DFT results

When Pb(001)/Nb-terminated NbB2(0001) is calculated with r2SCAN+rVV10, the work of separation is 2.58 J/m², the work of adhesion (at most twice the metal's surface energy) is 0.93 J/m², the contact angle is 0 degrees and the spacing is 2.41 Å.

We ran r2SCAN meta-GGA on 6H-SiC(000-1) with a CuGa2 overlayer and found that its interface energy is 1.03 J/m².

We ran r2SCAN+rVV10 on LaSe(100) [Fm-3m] deposited on YF3(010) [Pnma] and found that its shortest distance across is 2.58 Å and its interface dipole is -0.07 eV.

We ran r2SCAN with HSE06 band edges on AlGaAs2(110) with a LaPt2 overlayer (remark: this method failed its lab check) and found that its electron barrier is 0.88 eV and its hole barrier is 0.86 eV.

When Pd20Te7(01-12) [R-3] deposited on InSb(110) [F-43m] is calculated with r2SCAN+rVV10 (remark: this method failed a lab check: work of separation), the work of separation is 1.59 J/m².

When V3B4(001) [Immm] deposited on AlInAs2(001) [P-4m2] [zincblende (100)] is calculated with r2SCAN+rVV10 (remark: this method failed a lab check: work of separation), the work of separation is 2.34 J/m².

We ran r2SCAN+rVV10 with HSE06 band edges on Ca2Sn(100) [Pnma] covered by Cs2PtC2(11-20) [P-3m1] and found that its valence offset (film less substrate) is -1.40 eV and its conduction offset (film less substrate) is -0.26 eV.

We ran r2SCAN+rVV10 with HSE06 band edges on SiGe(110) [F-43m] covered by GaN(110) [F-43m] and found that its valence offset (film less substrate) is -2.22 eV and its conduction offset (film less substrate) is -0.23 eV.

We ran r2SCAN+rVV10 on Rh(111)/polar orthorhombic hafnia-type ZrO2(210) and found that its spacing is 1.83 Å.

When Si(111)/NiSi(100) heterointerface with Ga atoms occupying Si sites (1.3×10¹⁴ atoms/cm²) is calculated with HSE06 hybrid DFT (remark: the contact is strongly strained; the reference site may not be converged; an idealized interface; the same calculation in r2SCAN failed its lab check), the segregation energy (from the interior of Si) is -1.18 eV, the segregation energy (from the interior of NiSi) is -0.36 eV and the partition energy (inside NiSi less inside Si) is -0.82 eV.

When FePd(101) [P4/mmm] deposited on PtSn2(111) [Fm-3m] is calculated with r2SCAN+rVV10, the work of separation is 2.15 J/m², the shortest distance across is 2.64 Å and the contact potential is 0.46 eV.

When Cu(111) [Fm-3m] deposited on Ca3GeO(121) [Imma] is calculated with r2SCAN+rVV10 (remark: this method failed a lab check: work of separation), the work of separation is 1.30 J/m².

When the 1L-WS2–Zr0.8Si0.2O2 interface is calculated with r2SCAN with hybrid band edges (remark: a learned potential made the glass; this method failed its lab check), the electron barrier is 1.439 eV and the hole barrier is 2.573 eV.

When O-terminated diamond(111) with a Ti5Ge3 overlayer is calculated with r2SCAN with HSE06 band edges (remark: this method failed its lab check), the electron barrier is 3.19 eV and the hole barrier is 2.10 eV.

We ran r2SCAN+rVV10 with HSE06 band edges on a NiAl(110) [Pm-3m] contact on SiO2(01-11) [P3_221] (remark: this method failed a lab check: a barrier's change between two metals on one substrate) and found that its electron barrier is 3.34 eV and its hole barrier is 4.52 eV.

We ran r2SCAN with HSE06 band edges on Zr on β-Ga2O3(001) (remark: this method failed its lab check) and found that its electron barrier is -0.15 eV and its hole barrier is 4.33 eV.

When ZnTe(001) with a Zn overlayer is calculated with r2SCAN with HSE06 band edges (remark: this method failed a lab check: a barrier's change between two contacts on one III–V crystal; this method failed a lab check: a barrier's change between two nitrides or other such compounds on Si or Ge), the electron barrier is 0.97 eV and the hole barrier is 0.99 eV.

We ran r2SCAN+rVV10 on Pd2B(010) [Pnnm] deposited on OsSi(100) [P2_13] and found that its shortest distance across is 2.03 Å and its interface dipole is -0.32 eV.

We ran r2SCAN with HSE06 band edges on RhTc on a HfO2 substrate (remark: a learned potential made the glass; doubtful) and found that its hole barrier is 3.535 eV.

When a Ni(110) [Fm-3m] contact on CuGaTe2(110) [I-42d] is calculated with r2SCAN+rVV10 with HSE06 band edges (remark: this method failed a lab check: a barrier's change between two metals on one substrate), the electron barrier is 0.64 eV and the hole barrier is 0.56 eV.

We ran r2SCAN+rVV10 with HSE06 band edges on a MgAg(110) [Pm-3m] contact on YScO3(001) [Pnma] (remark: this method failed a lab check: a barrier's change between two metals on one substrate) and found that its electron barrier is 2.50 eV and its hole barrier is 3.81 eV.

When H-terminated diamond(110) with a MoN overlayer is calculated with r2SCAN with HSE06 band edges (remark: this method failed its lab check), the electron barrier is 4.88 eV and the hole barrier is 0.42 eV.

We ran r2SCAN+rVV10 on Cmcm CrB(010) on C2/c MgGeO3(110) (remark: this method failed a lab check: work of separation) and found that its work of separation is 1.53 J/m².

When AgScO2(0001) [R-3m] covered by Li2O(111) [Fm-3m] is calculated with r2SCAN+rVV10 with HSE06 band edges, the valence offset (film less substrate) is -0.42 eV and the conduction offset (film less substrate) is 2.72 eV.